Calculated properties

bare Ru(0001), reaction CCTBA → C12H9Co2O6* + H* (by C-H scission; CCTBA = dicobalt hexacarbonyl tert-butylacetylene) at a full inhibitor layer of aniline (bound by aniline → C6H6N* + ½ H2; 1.9 per nm²), 1.57 nm² cell | r²SCAN+rVV10 (remark: not checked against measurements; other bonds change too; the inhibitors move aside, over an unknown barrier; the top may be a constrained point on the way into the layer) | transition-state energy referenced to the reactants at infinite separation: -0.93 eV | shift of the transition-state energy by the inhibitor, inhibited less uninhibited surface, each at its best site: 6.10 eV
bare TiN(100), reaction [C2H6N]* + RuCpEt(CO)2 → [C2H6N]Ru(C5H5)Et(CO)* + CO (RuCpEt(CO)2 = dicarbonyl(cyclopentadienyl)(ethyl)ruthenium) at a full inhibitor layer of bis(dimethylamino)dimethylsilane (bound by SiMe2(NMe2)2 → SiC4H12N* + C2H6N*; 1.1 per nm²), 1.78 nm² cell | r²SCAN+rVV10 (remark: not checked against measurements) | reaction energy to the adsorbed products, relative to the separated reactants: 0.01 eV | overall energy change of reaction from isolated reactants to isolated products: 0.94 eV
amorphous HfO2 with 6.7 OH per nm², reaction O-H* + HfCl4 → O-HfCl3* + HCl at a full inhibitor layer of 1,2,4-triazole (bound by triazole + OH* → C2H2N3* + H2O; 4.2 per nm²), 1.19 nm² cell | r²SCAN+rVV10 (remark: not checked against measurements; from a constrained structure, not a true saddle; one patch of a glass that a learned potential made) | transition-state energy referenced to the reactants at infinite separation: 1.35 eV | barrier height measured from the adsorbed state: 2.75 eV | shift of the transition-state energy by the inhibitor, inhibited less uninhibited surface, each at its best site: 2.99 eV
a-Al₂O₃ slab with 7.2 surface OH per nm², MoO2Cl2 adsorbed on a full inhibitor layer of trimethoxy(phenyl)silane (bound by SiPh(OMe)3 + H* → SiC8H11O2* + CH4O; 1.8 per nm²), less one molecule per cell,, 1.11 nm² cell, gas at 10 Pa | transition-state theory on r²SCAN+rVV10 (remark: not checked against measurements; one patch of a glass that a learned potential made; the slab has a lower form; with estimated vibrations) | lg θ_eq for molecular adsorption at 400 °C, with no reactions considered: -3.2
Si0.5Ge0.5(100)-(2×1), with one H on each dimer atom, reaction Si-H* + Hf(NEtMe)4 → Si-NEtMe* + HfH(NEtMe)3 (Hf(NEtMe)4 = tetrakis(ethylmethylamido)hafnium), 1.22 nm² cell | rev-vdW-DF2//r²SCAN+rVV10 (remark: r2SCAN+rVV10 missed its lab check on barriers; a lower path may exist; crowded by its periodic images; one random arrangement of the alloy) | barrier height measured from the adsorbed state: 0.88 eV | transition-state energy referenced to the reactants at infinite separation: 0.10 eV
bare W(110) surface, pentakis(dimethylamido)tantalum adsorbed on a full inhibitor layer of aniline (bound by aniline → C6H6N* + ½ H2; 2.7 per nm²), 1.48 nm² cell | rev-vdW-DF2//r²SCAN+rVV10 (remark: not checked against measurements) | energy of molecular adsorption, with negative values meaning bound: -0.89 eV
methylated amorphous SiO₂ with 2.8 Si-CH₃/nm² and 1.4 OH/nm² (model of SiOCH), reaction O-H* + Ni(dmap)2 → O-Ni(dmap)* + Hdmap (Ni(dmap)2 = bis(1-dimethylamino-2-propoxo)nickel), 1.45 nm² cell | ωB97M-V//r²SCAN+rVV10 (remark: r2SCAN+rVV10 missed its lab check on barriers; a lower path may exist; a spin crossing wasn't calculated; one patch of a glass that a learned potential made; the slab may have a lower form) | barrier height measured from the adsorbed state: 0.31 eV | transition-state energy referenced to the reactants at infinite separation: -1.06 eV
bare Cu(111), tricarbonyl(1,3-cyclohexadiene)ruthenium adsorbed on a full inhibitor layer of acetic acid (bound by AcOH → C2H3O2* + ½ H2; 6.7 per nm²), less one molecule per cell,, 1.48 nm² cell, gas at 10 Pa | transition-state theory on r²SCAN+rVV10 (remark: not checked against measurements; with estimated vibrations) | lg θ_eq for molecular adsorption at 250 °C, with no reactions considered: -8.4
a-MoO₃ with 4.1 OH/nm² (Mo native oxide model), bis(ethylcyclopentadienyl)ruthenium adsorbed on a full inhibitor layer of pyridine (bound by pyridine → C5H4N* + H*; 2.0 per nm²), 1.46 nm² cell | r²SCAN+rVV10 (remark: a structure isn't fully relaxed; one patch of a glass that a learned potential made) | minimum Ru(molecule)–H(surface) distance: 2.50 Å | elevation of the precursor's Ru above the highest non-hydrogen atom of the undisturbed layer: -0.1 Å | net Bader charge on the adsorbed molecule: 0.07 e
bare Co(0001) surface, reaction C2H5O* → C2H5* + O* at a full inhibitor layer of ethanol (bound by EtOH → C2H5O* + ½ H2; 5.4 per nm²), 1.47 nm² cell | transition-state theory on rev-vdW-DF2//r²SCAN+rVV10 (remark: r2SCAN+rVV10 missed its lab check on layers' densities and losses; with estimated vibrations) | 250 °C rate constant in the forward direction, as log10(k/s⁻¹): 1.3
hydroxylated wurtzite ZnO(0001), with 5.6 bridging OH per nm², MoCl5 adsorbed on a full inhibitor layer of aniline (bound by aniline + OH* → C6H6N* + H2O; 4.9 per nm²), less one molecule per cell,, 1.44 nm² cell | r²SCAN+rVV10 (remark: the adsorbed precursor is ionized, so this holds only at about one per cell; the polar slab has an unscreened field) | shortest distance from the molecule's Cl to an inhibitor's H: 2.72 Å | elevation of the precursor's Mo above the highest non-hydrogen atom of the undisturbed layer: 1.7 Å | net Bader charge on the adsorbed molecule: -0.56 e
bare TaN(100) (cubic, distorted), reaction [C4H12NSi]* + Ta(NMe2)5 → NMe2* + [C4H12NSi]Ta(NMe2)4* (Ta(NMe2)5 = pentakis(dimethylamido)tantalum) at a full inhibitor layer of bis(dimethylamino)dimethylsilane (bound by SiMe2(NMe2)2 → SiC4H12N* + C2H6N*; 1.3 per nm²), 1.54 nm² cell, gas at 10 Pa | transition-state theory on optB88-vdW//r²SCAN+rVV10 (remark: not checked against measurements; from a constrained structure, not a true saddle; its electronic state is in doubt; the ideal slab's distortion is peculiar to this cell; with estimated vibrations) | log10(k/s⁻¹) from the adsorbed state at 250 °C: -46.5